hybrid DFT (HSE06) predicts that AgRbK2Cl4 (P2/m) has a mean distance from the Ag site to its 6 nearest neighbours of 3.077 Å.